Q: What does PBE give for As3Li4PZn4 in P-43m?
A: The directional harmonic mean hole mass ⟨1/mh*⟩⁻¹ is 0.136 m0 and the energy relative to the composition-weighted average of LiZnP and LiZnAs in their F-43m forms is 3.697 meV per atom.

Q: What does PBEsol give for AlCInTe(11-20) surface in R3m (5.3 Å thin film)?
A: The surface energy σ is 0.62 J m-2.